DFT results

- AlN, pair made of a substitutional O impurity at the N site and a substitutional O impurity at the N site (ON–ON), charge -1, spin 1/2, about C1 symmetry, nucleus: N with 4 Al at 1.87 to 1.93 Å, 1.93 Å from the atom with the most spin: DD-PBE0 on HSE06 geometries (remark: this charge is never the stable one) isotropic part of the nitrogen-14 hyperfine tensor 27.2 MHz, ¹⁴N anisotropic hyperfine constant b (A∥ = a + 2b) 1.85 MHz, quadrupolar coupling constant C_Q for nitrogen-14 0.20 MHz, Voronoi atomic spin population ρ 0.049 electrons
- beta-Si₃N₄ (P6₃/m), interstitial Rh atom (Rhᵢ), charge -2, spin 1/2, about C3h symmetry, nucleus: N with 3 Si at 1.73 to 1.74 Å, 5.43 Å from the atom with the most spin, mean of 6 alike: HSE (remark: this charge is never the stable one) isotropic part of the nitrogen-14 hyperfine tensor 1.57 MHz, ¹⁴N anisotropic hyperfine constant b (A∥ = a + 2b) 0.08 MHz, quadrupolar coupling constant C_Q for nitrogen-14 -2.45 MHz, η 0.08, Voronoi atomic spin population ρ 0.002 electrons
- GaN, substitutional Ta impurity at the Ga site (TaGa), charge +1, spin 1/2, about Cs symmetry, nucleus: N with 3 Ga at 1.97 to 1.98 Å and 1 Ta at 2.02 Å, 2.02 Å from the atom with the most spin: HSE isotropic part of the nitrogen-14 hyperfine tensor -3.27 MHz, ¹⁴N anisotropic hyperfine constant b (A∥ = a + 2b) 1.66 MHz, quadrupolar coupling constant C_Q for nitrogen-14 -1.08 MHz, η 0.58, Voronoi atomic spin population ρ 0.046 electrons, atomic s spin population ρ_s (PAW sphere) -0.001 electrons
- hexagonal BN, pair made of a substitutional C impurity at the B site and a B vacancy defect (CB–VB), at the measured lattice, charge -1, spin 1/2, about Cs symmetry, nucleus: N with 2 B at 1.39 Å, with the most spin: r2SCAN on HSE06 geometries (remark: in a test radical the isotropic part was over 25% off the all-electron value) isotropic part of the nitrogen-14 hyperfine tensor 110 MHz, ¹⁴N anisotropic hyperfine constant b (A∥ = a + 2b) 22.7 MHz